trigonal Li₂ZrF₆(112̄0), film thickness 7.5 Å; SevenNet-0 (machine-learned potential); surface energy γ: 0.83 J/m²
LuPtAl(100) (#62), film thickness 10.0 Å; GGA-PBEsol; surface energy γ: 1.61 J/m²
TiV(001) (#129), film thickness 19.3 Å; HISS (remark: doubtful: it includes the strain energy of another functional's geometry); surface energy γ: 1.62 J/m²
ZrFeSb (P63mc), (11-20) surface, 4.3 Å film; HSE (remark: doubtful: it includes the strain energy of another functional's geometry); surface energy γ: 1.01 J/m²
ScInN2 (Pmc21), (010) surface, 12.2 Å film; HSE; surface energy γ: 1.38 J/m²
BaRu₂O₆(100) (#55), film thickness 9.0 Å; vdW-DF-cx (remark: doubtful: it includes the strain energy of another functional's geometry); surface energy γ: 1.01 J/m²
Co5Ni2 (C2/m), (001) surface, 10.8 Å film; GGA-PBEsol; surface energy γ: 3.01 J/m²
SrAg2Te2 (C2/c), (110) surface, 9.7 Å film; SevenNet-0 (machine-learned potential); surface energy γ: 0.28 J/m²